First-principles data

formula  space group  case  method  remark  result
Bi1 O3 Sc1  Cc  -3% equibiaxial strain in (001)  GGA-PBEsol  -  distance from Bi to its farthest first-shell neighbor 2.430 Å; strain perpendicular to the (001) plane 1.968 %
emplectite CuBiS2  -  -1.6% [001] uniaxial strain  r²SCAN  -  distance from Bi to its farthest first-shell neighbor 2.678 Å; avg. transverse strain εT 0.550 %
monoclinic Bi2O3  -  +1.6% equibiaxial strain in (001)  r²SCAN  -  distance from Bi to its farthest first-shell neighbor 2.843 Å; strain perpendicular to the (001) plane -0.746 %
Bi1 Na2 O4 Y1  P2/m  pressure: 5 GPa  r²SCAN  -  distance from Bi to its farthest first-shell neighbor 2.373 Å; ΔV/V -5.435 %
ordered Ti2BiSb2.5As0.5  Amm2  -1.2% equibiaxial strain in (010)  r²SCAN  -  distance from Bi to its farthest first-shell neighbor 3.001 Å; strain perpendicular to the (010) plane 0.784 %
Bi1 In1 O4  P2/c  +1.5% equibiaxial strain in (001)  r²SCAN  -  distance from Bi to its farthest first-shell neighbor 2.198 Å; strain perpendicular to the (001) plane -1.318 %
Ba4BiAsO8  Cmmm  +1.5% uniaxial strain along [100]  HSE  -  distance from Bi to its farthest first-shell neighbor 2.319 Å; avg. transverse strain εT -0.436 %
Bi1 S4 Sb3 Te2  Cm  -1% [010] uniaxial strain  r2SCAN+D3(BJ)  -  distance from Bi to its farthest first-shell neighbor 2.909 Å; avg. transverse strain εT 0.317 %
As2 Bi1 Cd2 Sb1 Sn2  C2  -1.2% [100] uniaxial strain  r²SCAN  -  distance from Bi to its farthest first-shell neighbor 2.892 Å; avg. transverse strain εT 0.406 %
Al2 Bi1 Sb1 Te4  P2/m  pressure: 1 GPa  r²SCAN  -  distance from Bi to its farthest first-shell neighbor 3.254 Å; ΔV/V -2.288 %
Bi5 O12 Sb1 W1  P1  (010) plane strained biaxially by +4.5%, remaining dimensions unchanged  r²SCAN  doubtful: two programs disagree under PBEsol  distance from Bi to its farthest first-shell neighbor 3.203 Å
CsBi2F7  Cmmm  -  r²SCAN  -  distance from Bi to its farthest first-shell neighbor 2.347 Å
As1 Bi1 La3 Sb1  C2/c  pressure: 0.5 GPa  r²SCAN  -  distance from Bi to its farthest first-shell neighbor 3.342 Å; ΔV/V -0.862 %